Computed values

compound, symmetry, theory, density of states within about 0.2 eV of the Fermi energy [states/eV per atom]
RuIrAg3Al5, Cm, PBEsol, 0.344